compound	symmetry	theory	result
Nb2IrAl3	P63/mmc	r2SCAN	density ρ 8.22 g/cm³; E_coh per atom 5.83 eV/atom; total density of states (TDOS) at E_F 0.52 per eV per atom
RbAlAs2S5	C2	HSE06	calculated energy gap 3.29 eV
YMn6Ge6	P6/mmm	r2SCAN	magnetization M 0.00 μ_B/atom
K2Pb2Si2O7	P-3	PBE	magnetization M 0.00 μ_B/atom
Be2(PO4)F	P21	r2SCAN	calculated energy gap 7.21 eV
huntite-type YFe3(BO3)4	R32	r2SCAN	atomic volume 9.9 Å³ per atom
Rb2AgCl4	P4/mmm	r2SCAN+rVV10	atomic volume 32.3 Å³ per atom
CaO4H4(O2)	C2/m	HSE06	calculated direct gap E_g^dir 5.41 eV
rhombohedral LaWN3	-	PBE	shear modulus G 56.9 GPa; modulus of elasticity 154 GPa
NaSrYI6	P-31c	PBE	formation energy -1.49 eV/atom
LuOBr	P4/nmm	optB86b-vdW	density ρ 7.64 g/cm³; decomposition energy (negative if stable) 18 meV per atom
FeSbAs	P2/m	r2SCAN	atomic volume 18.7 Å³ per atom
CrNbO4	Cmmm	r2SCAN	atomic volume 10.8 Å³ per atom
Tl2Ag2HfSe4	P42/nnm	HSE06	calculated direct gap E_g^dir 2.55 eV
Cs7GdO5	F-43m	PBE	magnetization M 0.54 μ_B/atom
Y2ScAlO6	P21/c	PBE	formation energy -3.40 eV/atom